With PET-OMAD-S (machine-learned potential), we obtain for lutetium at the scandium position (next to 3 Sb, 2 Sc and 3 Te) in Sc₁₀Sb₃Te₃ [P6̄2m] (1 of 20 replaced) a substitutional energy of 0.44 eV.